According to PBE, Nb4AsP3 (C2) (remark: doubtful) has a density of states within about 0.2 eV of the Fermi level of 0.117 states/eV per atom.

According to rev-vdW-DF2, K2WTlF6 (Fm-3m) has a density of states within about 0.2 eV of the Fermi level of 1.548 states/eV per atom.

At the LDA level, CdSnS3 (R3m) (+1.5% uniaxial strain along [1-100]) shows a density of states within about 0.2 eV of the Fermi level of 0.235 states/eV per atom, an energy relative to the unstrained cell of 0.881 meV/atom and a uniaxial stress, positive in tension of 1.075 GPa.

At the LDA level, SnGeP2 (No. 122) shows a density of states within about 0.2 eV of the Fermi level of 0.318 states/eV per atom.

At the PBE level, Sr2HfSnSe6 (No. 123) (under 2.5 GPa) shows a density of states within about 0.2 eV of the Fermi level of 0.454 states/eV per atom.

According to r2SCAN, In2AsSb (No. 8) has a density of states within about 0.2 eV of the Fermi level of 0.396 states/eV per atom.

According to PBE, Zr3CN2 (No. 71) has a density of states within about 0.2 eV of the Fermi level of 0.285 states/eV per atom.

At the r2SCAN level, InAlPBi (No. 160) (-3% equibiaxial strain in (0001)) (remark: doubtful) shows a density of states within about 0.2 eV of the Fermi level of 0.015 states/eV per atom.